1. HfNI (R-3m), compare: structure: BEEF-vdW against the same structure energy in BEEF-vdW above the lower structure in its try's report 70 meV per atom
2. θ-TaN, compare: structure: BEEF-vdW against the same structure energy in BEEF-vdW above the lower structure in its try's report 25 meV per atom
3. CsNa2Sb (Fm-3m), compare: structure: BEEF-vdW against the same structure energy in BEEF-vdW above the lower structure in its try's report 77 meV per atom
4. MnO2 (Fd-3m), compare: structure: BEEF-vdW against the same structure energy in BEEF-vdW above the lower structure in its try's report 46 meV per atom
5. Zr2Ir (I4/mcm), compare: structure: BEEF-vdW against the same structure energy in BEEF-vdW above the lower structure in its try's report 10 meV per atom